Within r²SCAN+rVV10, TaSeS [P3m1] is found to have an exfoliation energy normalised by in-plane area of 23.8 meV Å⁻².